Relaxed structures from a DFT study of these cases:
- W on Ga's site with added H near the interface of amorphous Al2O3 on β-Ga2O3(-201)
- W on Ga's site near the interface of amorphous Al2O3 on β-Ga2O3(-201)

They can include metastable forms and reference structures, such as a clean host or a free molecule. Learned potentials proposed many of the starting structures, and made any amorphous part.

A periodic cell (Al48Ga59HO162W, charge +3, net moment 1 μB), relaxed in r2SCAN:
271
Lattice="10.5862 0 0 0.3246 10.5813 0 0 0 25.3893" pbc="T T T"
Al 0.466 9.931 0.013
Ga 5.983 8.681 0.125
Ga 3.686 6.66 0.191
Ga 9.887 2.255 0.342
Ga 7.828 0.144 0.414
Ga 1.695 4.234 0.438
O 3.381 4.864 0.814
O 5.452 6.947 0.782
O 7.607 9.081 1.048
O 0.986 2.677 1.096
O 0.404 5.519 1.066
O 8.399 6.137 1.142
O 4.771 9.951 1.096
O 9.592 0.471 1.177
O 3.887 1.912 1.23
O 6.214 4.02 1.155
O 6.661 1.433 1.265
O 2.622 7.689 1.269
O 10.492 8.491 1.293
O 1.855 10.433 1.298
O 8.822 3.378 1.406
Ga 6.469 5.88 1.994
Ga 4.351 3.76 2.061
Ga 3.221 9.277 2.132
Ga 2.089 1.6 2.215
Ga 1.045 7.179 2.203
Ga 8.703 8.018 2.168
Ga 5.083 0.789 2.395
Ga 9.395 4.941 2.445
Ga 7.281 2.893 2.467
Ga 10.848 10.114 2.605
O 4.956 5.3 3.117
O 2.782 3.205 3.16
O 9.904 6.712 3.239
O 7.137 7.347 3.153
O 3.33 0.384 3.282
O 5.52 2.516 3.326
O 7.686 4.63 3.346
O 2.067 6.041 3.422
O 4.286 8.202 3.416
O 1.5 8.832 3.375
O 0.643 1.065 3.494
O 9.28 9.437 3.464
O 6.457 10.264 3.519
O 8.325 1.774 3.615
O 10.52 3.939 3.575
Ga 3.791 6.496 3.89
Ga 1.667 4.357 4.031
Ga 5.999 8.533 3.971
Ga 7.807 0.097 4.131
Ga 10.02 2.264 4.12
Ga 3.206 0.524 5.118
Ga 9.767 6.888 5.089
Ga 5.409 2.623 5.165
Ga 7.595 4.755 5.176
Ga 1.387 8.967 5.188
O 4.89 0.958 5.747
O 9.278 5.23 5.747
O 0.846 7.308 5.745
O 7.075 3.098 5.787
O 3.686 6.597 5.824
O 3.055 9.453 5.761
O 2.078 1.719 5.941
O 4.257 3.813 5.933
O 1.512 4.492 5.914
O 6.444 5.945 5.935
O 8.628 8.056 5.936
O 5.873 8.705 5.88
O 7.696 0.263 5.988
O 9.882 2.398 5.987
O 10.822 10.158 6.001
Ga 4.126 8.34 6.849
Ga 0.515 1.158 6.94
Ga 2.705 3.231 6.92
Ga 4.886 5.36 6.866
Ga 1.922 6.227 6.867
Ga 7.085 7.481 6.904
Ga 9.234 9.598 6.946
Ga 8.126 2.025 6.996
Ga 10.308 4.153 6.963
Ga 6.265 10.476 6.958
O 3.141 5.016 7.915
O 5.289 7.11 7.917
O 2.576 7.749 7.94
O 9.333 0.779 7.999
O 6.57 1.436 8.02
O 0.938 2.917 7.974
O 8.752 3.571 8.026
O 0.4 5.661 8.023
O 7.469 9.227 7.974
O 4.736 9.846 8.015
O 1.56 0.118 8.203
O 3.729 2.201 8.236
O 8.077 6.432 8.223
O 10.258 8.538 8.218
O 5.848 4.375 8.294
Ga 1.395 8.99 8.546
Ga 3.269 0.501 8.75
Ga 5.428 2.645 8.767
Ga 7.584 4.757 8.779
Ga 9.785 6.846 8.752
Ga 2.915 5.101 9.698
Ga 5.211 7.394 9.696
Ga 9.222 0.901 9.839
Ga 0.781 3.046 9.812
Ga 7.381 9.387 9.817
O 0.326 1.368 10.406
O 2.485 3.482 10.395
O 6.849 7.719 10.411
O 9.068 9.796 10.416
O 4.57 5.731 10.486
O 1.403 9.099 10.478
O 5.895 0 10.61
O 3.126 0.628 10.648
O 10.216 4.228 10.63
O 1.859 6.315 10.614
O 9.625 6.992 10.633
O 8.078 2.096 10.652
O 5.33 2.782 10.662
O 7.456 4.872 10.677
O 4.051 8.459 10.66
H 4.23 6.093 11.337
Ga 3.568 2.43 11.632
W 2.354 7.923 11.599
Ga 1.368 0.387 11.651
Ga 6.541 1.498 11.653
Ga 8.706 3.619 11.671
Ga 10.76 5.744 11.694
Ga 7.855 6.619 11.669
Ga 9.963 8.719 11.723
Ga 4.707 10.055 11.667
Ga 5.824 4.418 11.762
O 0.721 7.484 12.543
O 4.15 4.011 12.597
O 10.738 10.256 12.562
O 4.75 1.169 12.709
O 2.033 1.854 12.655
O 6.268 6.07 12.655
O 8.476 8.132 12.7
O 2.857 9.566 12.718
O 7.578 0.408 12.835
O 6.986 3.254 12.768
O 1.315 4.704 12.82
O 9.094 5.406 12.758
O 3.499 6.832 12.84
O 5.687 8.918 12.848
O 9.772 2.554 12.863
Ga 9.27 0.869 13.385
Ga 0.856 3.034 13.412
Ga 2.972 5.12 13.472
Ga 5.203 7.294 13.526
Ga 7.366 9.356 13.473
Al 4.655 1.178 14.528
Al 6.913 3.345 14.583
Al 9.112 5.532 14.582
Al 2.722 9.697 14.555
O 4.415 10.129 14.945
O 6.287 1.728 14.957
O 1.26 0.334 15.1
O 8.567 3.888 15.051
O 0.18 5.873 15.147
O 9.081 0.995 15.206
O 5.674 4.51 15.192
O 3.538 2.307 15.334
O 0.871 3.094 15.27
O 2.905 5.033 15.252
O 7.965 6.678 15.314
O 5.297 7.367 15.348
O 7.242 9.492 15.298
O 2.214 8.259 15.39
Al 0.641 7.509 15.631
O 9.952 8.74 15.614
Al 6.403 6.051 15.933
Al 1.877 1.731 16.015
Al 4.088 3.874 16.096
Al 7.233 0.707 16.169
Al 5.495 9.089 16.229
Al 9.532 2.75 16.265
Al 1.265 4.745 16.26
Al 10.442 10.407 16.282
Al 8.35 8.331 16.48
O 5.606 0.207 17.037
O 7.869 2.333 16.999
O 0.068 1.475 17.112
O 10.377 4.137 17.214
O 1.217 6.984 17.277
O 8.663 10.284 17.292
O 2.591 4.139 17.397
O 6.84 5.244 17.421
O 6.69 8.128 17.375
O 3.982 9.154 17.366
Al 2.362 8.428 17.459
O 1.04 9.647 17.502
O 2.591 1.136 17.574
O 5.039 3.494 17.662
O 9.164 7.167 17.733
Al 4.092 0.251 17.956
Al 6.907 3.397 18.118
Al 1.039 0.609 18.346
Al 8.101 5.902 18.412
Al 3.749 4.109 18.718
Al 10.701 7.36 18.706
Al 7.769 0.524 18.9
Al 10.16 4.083 18.953
O 8.403 4.231 19.007
O 6.606 1.901 19.172
Al 6.617 8.272 19.161
O 2.244 7.998 19.374
O 4.141 5.563 19.631
O 10.669 5.732 19.564
O 4.368 0.472 19.697
O 0.463 2.852 19.839
O 7.438 6.792 19.765
O 4.944 8.351 19.751
O 7.552 9.616 19.752
O 9.158 0.69 19.901
O 10.326 8.584 19.916
O 1.178 0.208 19.983
O 3.462 2.942 20.002
Al 3.636 7.188 20.108
Al 5.203 2.08 20.308
Al 1.926 3.061 20.837
Al 1.233 9.155 20.846
Al 4.416 9.727 20.81
Al 10.52 1.279 20.949
Al 9.058 9.595 20.911
O 5.807 3.727 20.952
Al 5.011 5.293 21.338
Al 0.312 5.808 21.323
Al 7.965 6.48 21.438
O 1.643 4.648 21.673
O 2.903 9.399 21.741
O 9.233 5.228 21.841
O 4.072 6.854 21.788
O 0.954 7.331 21.931
O 8.659 8.017 21.927
O 10.598 10.223 21.927
O 5.409 1.482 21.989
O 1.552 1.822 21.971
O 6.384 6.226 22.105
O 5.522 9.327 22.114
O 9.487 2.203 22.242
O 8.145 10.541 22.325
Al 6.162 0.071 22.763
Al 5.608 3.141 22.774
O 4.276 4.394 22.752
Al 5.476 7.639 22.838
Al 8.89 3.727 22.911
Al 9.248 0.65 23.239
Al 2.64 4.747 23.172
O 7.193 3.708 23.492
Al 3.11 9.403 23.547
Al 1.741 1.712 23.693
Al 0.998 7.376 23.686
Al 8.631 8.287 23.681
O 6.923 7.964 23.991
O 3.065 0.522 24.087
O 2.064 3.397 24.158
O 2.188 6.131 24.194
O 9.889 7.035 24.202
O 4.26 8.142 24.184
O 1.527 8.953 24.237
O 0.236 1.022 24.361
O 5.274 2.422 24.414
O 9.766 4.139 24.41
O 9.411 9.723 24.408
O 6.216 10.5 24.517
O 8.262 1.669 24.672
Al 4.493 0.972 25.136
Al 6.826 2.882 25.144
Al 9.6 5.664 25.276

A periodic cell (Al48Ga59HO162W, charge +1, net moment 1 μB), relaxed in r2SCAN:
271
Lattice="10.5862 0 0 0.3246 10.5813 0 0 0 25.3893" pbc="T T T"
Al 0.461 9.935 0.022
Ga 5.973 8.681 0.125
Ga 3.682 6.659 0.209
Ga 9.881 2.257 0.341
Ga 7.829 0.144 0.414
Ga 1.692 4.236 0.437
O 3.379 4.859 0.823
O 5.449 6.943 0.789
O 7.604 9.079 1.042
O 0.985 2.675 1.09
O 0.399 5.516 1.072
O 4.766 9.952 1.102
O 9.592 0.47 1.178
O 3.883 1.912 1.235
O 6.209 4.02 1.156
O 8.391 6.135 1.158
O 6.655 1.433 1.263
O 2.614 7.691 1.281
O 10.489 8.492 1.306
O 1.851 10.431 1.31
O 8.818 3.385 1.408
Ga 6.463 5.881 2.012
Ga 4.346 3.761 2.077
Ga 2.082 1.601 2.223
Ga 1.042 7.183 2.23
Ga 8.696 8.023 2.177
Ga 3.217 9.276 2.154
Ga 5.074 0.792 2.408
Ga 7.276 2.897 2.473
Ga 9.389 4.945 2.467
Ga 10.845 10.113 2.62
O 4.947 5.306 3.127
O 2.771 3.207 3.165
O 7.13 7.356 3.156
O 3.322 0.385 3.292
O 5.511 2.526 3.326
O 9.9 6.715 3.254
O 7.674 4.637 3.352
O 2.071 6.035 3.428
O 4.288 8.194 3.417
O 1.493 8.832 3.397
O 0.636 1.072 3.491
O 9.269 9.442 3.46
O 6.457 10.26 3.51
O 8.329 1.768 3.598
O 10.522 3.934 3.573
Ga 3.788 6.496 3.934
Ga 5.993 8.535 3.996
Ga 7.8 0.101 4.142
Ga 10.014 2.264 4.136
Ga 1.664 4.357 4.056
Ga 3.199 0.529 5.141
Ga 9.759 6.892 5.116
Ga 5.387 2.654 5.176
Ga 7.57 4.774 5.193
Ga 1.383 8.964 5.226
O 4.895 0.972 5.718
O 7.079 3.091 5.748
O 9.267 5.224 5.736
O 0.848 7.296 5.748
O 3.061 9.446 5.757
O 4.229 3.845 5.925
O 1.495 4.495 5.927
O 6.421 5.971 5.933
O 3.671 6.611 5.851
O 8.618 8.063 5.948
O 5.87 8.719 5.885
O 7.693 0.267 5.988
O 2.068 1.723 5.956
O 9.876 2.398 5.99
O 10.805 10.17 5.99
Ga 4.867 5.384 6.911
Ga 1.908 6.235 6.924
Ga 7.063 7.498 6.938
Ga 4.113 8.358 6.907
Ga 0.509 1.15 6.968
Ga 8.113 2.038 6.998
Ga 2.69 3.252 6.951
Ga 10.297 4.154 6.972
Ga 9.234 9.6 6.972
Ga 6.262 10.492 6.952
O 5.285 7.139 7.944
O 9.322 0.786 7.996
O 6.561 1.444 8.007
O 0.923 2.912 7.984
O 8.746 3.577 8.018
O 3.111 5.022 7.954
O 0.367 5.667 8.016
O 2.55 7.766 7.964
O 7.464 9.239 7.981
O 4.727 9.9 7.968
O 1.551 0.095 8.218
O 3.726 2.206 8.217
O 5.909 4.315 8.177
O 8.082 6.441 8.225
O 10.269 8.54 8.226
Ga 1.395 8.982 8.695
Ga 3.258 0.511 8.76
Ga 5.418 2.65 8.773
Ga 7.582 4.768 8.787
Ga 9.782 6.857 8.777
Ga 9.185 0.924 9.841
Ga 0.768 3.055 9.829
Ga 2.998 5.115 9.797
Ga 5.165 7.31 9.788
Ga 7.346 9.391 9.831
O 4.722 5.566 10.298
O 0.296 1.368 10.398
O 2.465 3.481 10.404
O 6.839 7.721 10.42
O 9.041 9.817 10.405
O 4.026 8.632 10.494
O 5.883 0.036 10.601
O 3.111 0.685 10.633
O 8.029 2.123 10.62
O 5.289 2.793 10.649
O 10.182 4.226 10.63
O 1.315 9.064 10.586
O 7.466 4.907 10.667
O 1.762 6.265 10.674
O 9.663 7.004 10.661
H 3.68 6.785 11.262
Ga 1.352 0.335 11.61
Ga 3.522 2.437 11.648
Ga 10.044 8.738 11.649
Ga 4.691 10.069 11.632
Ga 6.494 1.554 11.653
Ga 8.641 3.642 11.659
Ga 5.697 4.536 11.664
Ga 10.748 5.714 11.712
Ga 7.851 6.647 11.692
W 2.505 7.799 11.667
O 1.986 1.823 12.649
O 4.102 4.019 12.62
O 10.723 10.27 12.593
O 4.729 1.193 12.716
O 6.915 3.308 12.733
O 6.264 6.088 12.665
O 8.513 8.173 12.666
O 2.893 9.598 12.66
O 7.524 0.439 12.826
O 9.703 2.564 12.826
O 9.085 5.422 12.778
O 0.702 7.513 12.787
O 5.663 8.901 12.821
O 1.281 4.677 12.859
O 3.364 6.905 13.25
Ga 9.224 0.879 13.354
Ga 0.799 2.995 13.408
Ga 7.349 9.355 13.426
Ga 2.939 5.102 13.532
Ga 5.168 7.273 13.529
Al 4.66 1.213 14.534
Al 6.877 3.387 14.543
Al 2.778 9.749 14.46
Al 9.123 5.501 14.614
Al 0.555 7.643 14.641
O 4.441 10.151 14.927
O 6.29 1.763 14.988
O 1.28 0.278 15.123
O 8.538 3.877 15.066
O 10.765 5.971 15.115
O 9.076 0.977 15.182
O 0.727 2.938 15.23
O 5.655 4.537 15.217
O 2.135 8.272 15.194
O 2.867 5.028 15.319
O 7.992 6.68 15.316
O 7.245 9.495 15.26
O 3.517 2.316 15.358
O 5.33 7.376 15.354
O 9.966 8.761 15.398
Al 1.838 1.728 16.023
Al 6.427 6.069 15.956
Al 7.291 0.687 16.125
Al 4.06 3.883 16.142
Al 9.627 2.745 16.223
Al 5.553 9.064 16.193
Al 10.478 10.362 16.191
Al 8.445 8.299 16.445
Al 1.344 5.148 16.485
O 7.958 2.271 17.05
Al 2.327 8.325 17.008
O 5.623 0.148 17.051
O 0.096 1.389 17.123
O 10.459 4.182 17.198
O 8.709 10.209 17.238
O 1.483 6.787 17.345
O 3.94 9.065 17.266
O 6.931 5.24 17.414
O 6.743 8.09 17.353
O 2.63 4.158 17.468
O 1.022 9.482 17.454
O 2.59 1.045 17.551
O 5.086 3.509 17.681
O 9.299 7.185 17.706
Al 4.08 0.156 17.93
Al 6.973 3.396 18.11
Al 1.059 0.447 18.302
Al 8.214 5.929 18.385
Al 0.313 7.407 18.704
Al 7.791 0.522 18.84
Al 3.804 4.108 18.752
Al 10.212 4.088 18.936
O 8.459 4.236 19.002
Al 6.622 8.26 19.133
O 6.624 1.898 19.17
O 10.693 5.735 19.562
O 2.103 7.904 19.605
O 4.367 0.439 19.673
O 4.173 5.56 19.667
O 7.48 6.795 19.734
O 4.918 8.335 19.717
O 7.544 9.621 19.718
O 9.154 0.678 19.887
O 0.47 2.854 19.858
O 10.296 8.576 19.927
O 1.172 0.163 19.964
O 3.489 2.925 20.019
Al 3.602 7.172 20.124
Al 5.216 2.057 20.289
Al 1.939 3.054 20.832
Al 4.41 9.708 20.803
Al 10.531 1.262 20.915
Al 1.23 9.095 20.854
Al 9.057 9.592 20.88
O 5.817 3.714 20.965
Al 5.031 5.293 21.345
Al 0.325 5.81 21.313
Al 7.986 6.486 21.409
O 1.663 4.648 21.673
O 9.242 5.229 21.843
O 4.085 6.854 21.808
O 2.912 9.412 21.77
O 8.645 8.024 21.933
O 10.599 10.228 21.926
O 5.4 1.467 21.982
O 1.568 1.809 21.963
O 0.911 7.318 21.996
O 6.406 6.232 22.086
O 5.542 9.309 22.091
O 9.496 2.201 22.237
O 8.144 10.544 22.318
Al 6.161 0.06 22.751
Al 5.61 3.129 22.765
O 4.291 4.399 22.766
Al 5.482 7.635 22.833
Al 8.893 3.726 22.9
Al 9.258 0.641 23.219
Al 2.651 4.751 23.173
O 7.195 3.7 23.491
Al 3.103 9.402 23.561
Al 1.74 1.71 23.686
Al 0.981 7.364 23.732
Al 8.626 8.283 23.682
O 6.918 7.956 23.999
O 3.058 0.522 24.104
O 2.065 3.398 24.154
O 2.191 6.123 24.217
O 9.868 7.033 24.238
O 4.266 8.149 24.194
O 1.524 8.946 24.262
O 0.237 1.021 24.362
O 5.273 2.415 24.411
O 9.76 4.135 24.411
O 9.41 9.723 24.407
O 6.205 10.493 24.507
O 8.261 1.668 24.676
Al 4.492 0.968 25.142
Al 6.823 2.879 25.144
Al 9.584 5.65 25.293

A periodic cell (Al48Ga59HO162W, charge +2), relaxed in r2SCAN:
271
Lattice="10.5862 0 0 0.3246 10.5813 0 0 0 25.3893" pbc="T T T"
Al 0.461 9.934 0.018
Ga 5.974 8.677 0.123
Ga 3.682 6.655 0.203
Ga 9.882 2.256 0.337
Ga 7.828 0.14 0.41
Ga 1.692 4.233 0.432
O 3.376 4.857 0.827
O 5.447 6.942 0.792
O 7.601 9.078 1.049
O 0.983 2.676 1.094
O 0.397 5.514 1.074
O 4.767 9.946 1.103
O 9.591 0.468 1.179
O 3.883 1.908 1.234
O 6.21 4.015 1.156
O 8.39 6.132 1.158
O 6.655 1.426 1.266
O 2.617 7.683 1.283
O 10.487 8.488 1.306
O 1.851 10.428 1.309
O 8.821 3.378 1.413
Ga 6.463 5.877 2.006
Ga 4.345 3.755 2.071
Ga 3.217 9.272 2.144
Ga 2.082 1.596 2.218
Ga 1.04 7.176 2.22
Ga 8.695 8.018 2.174
Ga 5.077 0.785 2.399
Ga 7.275 2.89 2.467
Ga 9.389 4.939 2.46
Ga 10.844 10.109 2.614
O 4.948 5.298 3.13
O 2.775 3.198 3.171
O 7.13 7.349 3.162
O 3.322 0.379 3.29
O 5.511 2.516 3.327
O 9.898 6.71 3.253
O 7.675 4.63 3.351
O 2.064 6.036 3.436
O 4.28 8.195 3.427
O 1.492 8.827 3.394
O 0.637 1.064 3.497
O 9.271 9.435 3.467
O 6.449 10.26 3.523
O 8.321 1.768 3.61
O 10.516 3.934 3.583
Ga 3.786 6.492 3.918
Ga 1.662 4.352 4.045
Ga 5.991 8.531 3.988
Ga 7.799 0.096 4.136
Ga 10.013 2.259 4.127
Ga 3.194 0.519 5.13
Ga 9.759 6.886 5.107
Ga 5.388 2.635 5.169
Ga 7.574 4.763 5.184
Ga 1.38 8.96 5.213
O 4.88 0.965 5.742
O 7.068 3.092 5.768
O 9.262 5.226 5.75
O 0.84 7.3 5.763
O 3.05 9.446 5.776
O 4.233 3.826 5.933
O 1.495 4.488 5.925
O 6.427 5.957 5.94
O 3.672 6.603 5.851
O 5.863 8.711 5.891
O 7.686 0.261 5.989
O 2.068 1.707 5.966
O 9.873 2.393 5.989
O 8.619 8.054 5.952
O 10.807 10.157 6.003
Ga 2.687 3.239 6.938
Ga 4.87 5.367 6.891
Ga 1.91 6.226 6.907
Ga 7.068 7.487 6.926
Ga 4.112 8.345 6.894
Ga 0.501 1.145 6.961
Ga 8.109 2.027 6.991
Ga 10.297 4.147 6.964
Ga 9.227 9.596 6.962
Ga 6.254 10.479 6.955
O 3.111 5.014 7.943
O 5.289 7.125 7.941
O 9.317 0.782 7.996
O 6.558 1.432 8.018
O 0.921 2.907 7.983
O 8.748 3.565 8.024
O 0.375 5.657 8.028
O 2.561 7.749 7.982
O 7.457 9.232 7.982
O 4.723 9.869 8.009
O 1.536 0.092 8.237
O 3.714 2.208 8.237
O 5.888 4.329 8.216
O 8.072 6.439 8.242
O 10.249 8.536 8.238
Ga 3.249 0.509 8.748
Ga 1.38 8.969 8.652
Ga 5.416 2.642 8.771
Ga 7.584 4.755 8.782
Ga 9.78 6.845 8.773
Ga 9.181 0.931 9.832
Ga 0.753 3.052 9.82
Ga 2.977 5.097 9.764
Ga 5.228 7.263 9.762
Ga 7.342 9.407 9.823
O 0.294 1.364 10.4
O 2.447 3.487 10.414
O 4.665 5.598 10.355
O 6.851 7.735 10.433
O 9.037 9.825 10.405
O 5.871 0.034 10.611
O 3.107 0.64 10.64
O 8.024 2.129 10.617
O 10.175 4.231 10.626
O 4.044 8.507 10.642
O 1.346 9.005 10.575
O 5.279 2.796 10.656
O 7.453 4.915 10.671
O 1.746 6.304 10.653
O 9.67 7.011 10.672
H 3.588 6.691 11.195
Ga 1.354 0.349 11.616
Ga 3.524 2.45 11.65
W 2.518 7.794 11.648
Ga 10.024 8.748 11.643
Ga 6.5 1.56 11.656
Ga 8.635 3.642 11.66
Ga 5.705 4.531 11.679
Ga 10.727 5.708 11.713
Ga 7.856 6.651 11.701
Ga 4.701 10.106 11.68
O 1.992 1.834 12.642
O 4.103 4.031 12.623
O 10.73 10.267 12.575
O 4.725 1.206 12.725
O 6.918 3.315 12.738
O 6.256 6.103 12.66
O 8.524 8.174 12.679
O 2.886 9.57 12.671
O 7.539 0.446 12.817
O 9.716 2.568 12.814
O 1.292 4.696 12.837
O 9.085 5.433 12.779
O 0.763 7.532 12.778
O 5.683 8.922 12.827
O 3.381 6.948 13.171
Ga 9.239 0.886 13.356
Ga 0.805 3.011 13.406
Ga 7.374 9.371 13.443
Ga 2.943 5.108 13.531
Ga 5.208 7.302 13.547
Al 2.779 9.757 14.481
Al 4.66 1.228 14.551
Al 6.883 3.399 14.558
Al 9.12 5.519 14.621
Al 0.564 7.659 14.661
O 4.445 10.161 14.919
O 6.294 1.771 14.981
O 1.282 0.3 15.108
O 8.548 3.89 15.055
O 10.768 5.984 15.097
O 9.081 0.985 15.177
O 0.737 2.965 15.224
O 5.659 4.556 15.215
O 2.151 8.272 15.201
O 2.881 5.074 15.31
O 7.983 6.697 15.309
O 7.246 9.504 15.267
O 3.515 2.34 15.351
O 5.315 7.386 15.36
O 9.967 8.774 15.395
Al 1.837 1.746 16.025
Al 6.428 6.086 15.975
Al 7.289 0.706 16.135
Al 4.066 3.903 16.142
Al 9.627 2.764 16.225
Al 5.551 9.08 16.206
Al 10.474 10.377 16.198
Al 1.343 5.16 16.486
Al 8.445 8.312 16.457
O 5.617 0.166 17.042
O 7.954 2.295 17.029
Al 2.326 8.335 17.035
O 0.099 1.411 17.113
O 10.459 4.197 17.195
O 8.708 10.222 17.24
O 1.468 6.798 17.335
O 3.941 9.082 17.264
O 2.638 4.173 17.449
O 6.939 5.245 17.416
O 6.736 8.094 17.352
O 1.026 9.508 17.443
O 2.591 1.063 17.547
O 5.089 3.519 17.674
O 9.296 7.19 17.703
Al 4.078 0.172 17.936
Al 6.975 3.4 18.113
Al 1.057 0.469 18.305
Al 8.222 5.927 18.393
Al 3.805 4.112 18.748
Al 0.308 7.402 18.71
Al 7.791 0.516 18.858
Al 10.215 4.085 18.938
O 8.463 4.231 19.001
Al 6.62 8.254 19.14
O 6.627 1.897 19.161
O 10.69 5.735 19.561
O 2.107 7.91 19.578
O 4.37 0.443 19.674
O 4.17 5.564 19.661
O 7.483 6.793 19.736
O 4.916 8.337 19.714
O 7.546 9.615 19.72
O 0.479 2.849 19.846
O 9.161 0.677 19.887
O 10.299 8.576 19.923
O 1.177 0.163 19.962
O 3.489 2.925 20.008
Al 3.6 7.175 20.124
Al 5.219 2.059 20.288
Al 1.943 3.052 20.829
Al 1.233 9.098 20.85
Al 4.412 9.71 20.804
Al 10.535 1.26 20.92
Al 9.061 9.586 20.887
O 5.817 3.715 20.956
Al 5.03 5.293 21.341
Al 0.325 5.807 21.315
Al 7.986 6.482 21.414
O 1.663 4.644 21.669
O 9.243 5.226 21.843
O 4.083 6.854 21.805
O 2.912 9.408 21.764
O 8.649 8.02 21.933
O 10.603 10.225 21.926
O 5.405 1.468 21.979
O 1.569 1.807 21.96
O 0.918 7.316 21.987
O 6.404 6.23 22.084
O 5.543 9.309 22.091
O 9.499 2.199 22.236
O 8.147 10.541 22.316
Al 6.164 0.059 22.751
Al 5.612 3.13 22.762
O 4.29 4.395 22.759
Al 5.482 7.633 22.833
Al 8.895 3.723 22.9
Al 9.258 0.64 23.218
Al 2.651 4.747 23.169
O 7.196 3.699 23.488
Al 3.104 9.398 23.557
Al 1.741 1.707 23.683
Al 0.983 7.362 23.725
Al 8.627 8.28 23.682
O 6.919 7.953 23.999
O 3.058 0.518 24.1
O 2.066 3.394 24.153
O 2.191 6.119 24.215
O 9.872 7.031 24.235
O 4.266 8.145 24.194
O 1.526 8.943 24.261
O 0.238 1.02 24.362
O 5.273 2.415 24.408
O 9.759 4.13 24.415
O 9.408 9.721 24.407
O 6.207 10.492 24.508
O 8.26 1.667 24.676
Al 4.491 0.969 25.136
Al 6.823 2.878 25.138
Al 9.585 5.649 25.29
